Task: estimate the r²SCAN+rVV10 result for LaTeCl (space group Pnma).
Answer: number of 5d electrons per lanthanum atom in filled states 1.7, number of 4f electrons per lanthanum atom in filled states 0.2, lanthanum 4f band centre (filled states only, valence band top at zero) -1.85 eV, number of 5s electrons per tellurium atom in filled states 1.7, tellurium 5s band centre (filled states only, valence band top at zero) -10.10 eV and number of 5p electrons per tellurium atom in filled states 4.5

Task: estimate the r²SCAN+rVV10 shifted to the HSE06 gap result for C11H17Br2InN4OS (space group P-1).
Answer: n (λ = 589 nm, E at 27° to a) 1.67, index of refraction at 589 nm along a principal axis tilted 14° from b 1.93 and refractive index n for 589 nm light polarised at 32° to the c axis 2.53

Task: estimate the r²SCAN+rVV10 result for YZnInTe3 (space group P21/m).
Answer: m_h at 3° to [100] 0.24 mₑ, effective hole mass parallel to b 0.37 mₑ and effective mass of holes at 3° to the ab-plane normal 3.1 mₑ

Task: estimate the r2SCAN meta-GGA result for CuGe2SiP4 (space group I-42m).
Answer: average volume per atom 19 Å³ per atom

Task: estimate the r2SCAN meta-GGA result for Pd3AuSn (space group Cmcm).
Answer: maximum ρλ over the transport axes 18.7 ×10⁻¹⁶ Ω m²

Q: What does r²SCAN+U give for Bi2CuMnO6 (space group C2)?
A: The electron effective mass m* is 1.20 mₑ.

Task: estimate the r²SCAN+rVV10 result for Cs2Ca2US6 (space group C2/m).
Answer: calculated E_g 1.3 eV

Task: estimate the HSE06 hybrid DFT result for Rb2Hg(CO3)2 (space group C2/m).
Answer: calculated E_g 2.6 eV

Q: What does r2SCAN meta-GGA give for Sr8Pd3Pt2 (space group Cmmm)?
A: The average QTAIM atomic volume of Sr is 22.7 Å^3, the average QTAIM atomic volume of Pd is 40.6 Å^3 and the average QTAIM atomic volume of Pt is 50.0 Å^3.

Q: What does r2SCAN meta-GGA give for Zr6TaZn5 (space group Immm)?
A: The total DOS at the Fermi energy calculated with SOC is 0.97 per eV per atom and the atomization energy per atom with SOC is 4.25 eV per atom.

Q: What does r2SCAN meta-GGA give for recoil-free γ-ray resonance absorption by iridium-193 in Ba3Ir2H12 (space group P-3m1)?
A: The Ir isomer shift relative to Ir metal is 0.47 mm/s.

Task: estimate the r2SCAN meta-GGA result for Y8NiSe3S4 (space group R-3m).
Answer: unscreened Drude plasma energy 2.75 eV, lowest principal unscreened plasma frequency 2.57 eV, ħω of the lowest plasmon 16.99 eV, plasmonic FOM (−Re ε/Im ε) at 633 nm 0.34, solar absorptance α_s (opaque) 51 % and VLT (10 nm film) 61 %